First-principles data

Formula, Space group, Case, Functional, Mean screening shift of the Mg 2p3/2 core level [eV]
MgHo2Ge2, P4/mbm, element: Mg, DFT-r2SCAN, 0.34